formula & symmetry & theory & formation energy per atom [eV/atom] \\
\hline
Bi₃WO₇ & C2, no. 5 & r²SCAN+U & -1.63 \\